Calculated properties

Crystal, Space group, System, Theory, Calculated band gap [eV]
Co₄CuSe₈, F-43m, "(001) face, slab thickness = 4.9 Å", PBEsol+DMFT, 0.0
Pd₅Se₂, C2/c, "(001) face, slab thickness = 10.9 Å", mBEEF, 0.0
Ti₆ZnTe₂, P-62m, "(10-10) face, slab thickness = 12.2 Å", HSE06 hybrid DFT, 0.0
Y2Pd2Al, P4/mbm, -, HSE06 hybrid DFT, 0.0
MnCo5Ga2, I4/mmm, "(100) surface, 8.0 Å film", HISS, 0.0
TiMnRhGe, F-43m, "(110) face, slab thickness = 6.3 Å", DFT (PBEsol), 0.0
Cs₂Ga₃, I4/mmm, "(101) face, slab thickness = 17.3 Å", BEEF-vdW, 0.0
silver thioarsenate (Ag₃AsS₄), I-42m, "(100) face, slab thickness = 5.6 Å", DFT-LDA, 1.6